When LiBSe₂ [I4̄2d] (at 3 GPa) is calculated with GGA-PBEsol, the low-frequency dielectric constant is 8.4.

When Cs₂Sr₂PBi [P4mm] is calculated with r2SCAN+D3(BJ), the low-frequency dielectric constant is 12.9.

When Ga₂MgTe₄ [I4̄] is calculated with GGA-PBEsol, the low-frequency dielectric constant is 12.0.

We ran GGA-PBEsol on Zn₃Mg₃S₂Se₄ [Cm] and found that its low-frequency dielectric constant is 8.5.

We ran r²SCAN on IrNaRb₂Cl₆ [I4/m] and found that its low-frequency dielectric constant is 6.5.

We ran GGA-PBEsol on ordered Ga₀.₆₂₅Al₀.₃₇₅N [P3m1] and found that its low-frequency dielectric constant is 9.7.

When AlCdSbSe [R3m] is calculated with r²SCAN (remark: doubtful), the low-frequency dielectric constant is 11.0.

We ran GGA-PBEsol on TiCdO₃ [R3c] and found that its low-frequency dielectric constant is 40.6. Experiment gives TiCdO3 (orthorhombic distorted perovskite, Pnma) a static permittivity of 250 (298 K).

When AlKSiO₄ [I4̄] (+3.6% biaxial strain in the (110) plane) is calculated with r²SCAN, the low-frequency dielectric constant is 6.2.

We ran GGA-PBEsol on ordered Hf₀.₅Ti₀.₅SiS₄ [I4̄m2] (-1.5% uniaxial strain along [100]) (remark: doubtful) and found that its low-frequency dielectric constant is 18.5.

We ran r²SCAN on NaScGeO4 [I-4] and found that its low-frequency dielectric constant is 6.0.

We ran GGA-PBEsol on ordered KNa₀.₅Li₀.₅ZnSe₂ [C222] and found that its low-frequency dielectric constant is 13.7.

When Bi₂Si₂O₇ [C2/m] (at 12 GPa) is calculated with r²SCAN, the low-frequency dielectric constant is 15.7.

When AgSnI3 [P1] is calculated with GGA-PBEsol (remark: doubtful), the low-frequency dielectric constant is 35.9.

We ran GGA-PBEsol on ordered KNa₀.₅Li₀.₅ZnTe₂ [C222] and found that its low-frequency dielectric constant is 14.9.

When PdCs₂H₆ [Fm3̄m] is calculated with r2SCAN+D3(BJ)-ATM, the low-frequency dielectric constant is 5.4.

When Cd₅BeTe₆ [R3] is calculated with r²SCAN, the low-frequency dielectric constant is 10.4.

We ran r²SCAN on Rb2AuAs [Cmcm] (remark: doubtful) and found that its low-frequency dielectric constant is 11.3.

We ran GGA-PBEsol on Pb₂AcNaSe₄ [I4/mmm] (remark: doubtful) and found that its low-frequency dielectric constant is 76.1.

When OsThH₆ [R3̄m] (+1% biaxial strain in the (10-10) plane) is calculated with GGA-PBEsol, the low-frequency dielectric constant is 45.2.

When chalcopyrite AlCuS₂ (+3% uniaxial strain along [001], other dimensions held) is calculated with GGA-PBEsol, the low-frequency dielectric constant is 9.0. When unstrained AlCuS2 (I-42d) is measured, the static permittivity is 7.

We ran r²SCAN on ordered Mg₀.₂₅Zn₀.₇₅Se₀.₇₅Te₀.₂₅ [Amm2] (+1.5% biaxial strain in the (001) plane) and found that its low-frequency dielectric constant is 9.2.

When AlBiSbInO6 [R3] (at 2 GPa) is calculated with GGA-PBEsol, the low-frequency dielectric constant is 32.1.

We ran r2SCAN+D3(BJ) on GaAl3N4 [R3m] (on the lattice of InAl3N4) and found that its low-frequency dielectric constant is 9.3.

We ran GGA-PBEsol on Sc₄S₃O₅ [Cm] and found that its low-frequency dielectric constant is 12.8.

We ran r²SCAN on La₂O₂S [Pnnm] and found that its low-frequency dielectric constant is 32.8.

When Li2Ba2ZrS5 [C2/m] (-0.5% biaxial strain in the (001) plane) is calculated with GGA-PBEsol (remark: doubtful), the low-frequency dielectric constant is 28.3.

When ordered SrS₀.₂₅Se₀.₇₅ [P4/mmm] is calculated with GGA-PBEsol, the low-frequency dielectric constant is 11.8.

When LiZn2GaO4 [I-42m] is calculated with GGA-PBEsol, the low-frequency dielectric constant is 8.2.

We ran GGA-PBEsol on AuCs₄RbP₂ [R3̄m] (remark: doubtful) and found that its low-frequency dielectric constant is 17.6.

We ran GGA-PBEsol on NbAlSr₂O₆ [I4/m] (-1.2% uniaxial strain along [110]) and found that its low-frequency dielectric constant is 26.0. In the lab, unstrained NbAlSr2O6 (Fm-3m) shows a static permittivity of 25 (ceramic, microwave frequency).

We ran GGA-PBEsol on Sc₂LaCs₃S₆ [Cm] and found that its low-frequency dielectric constant is 15.4.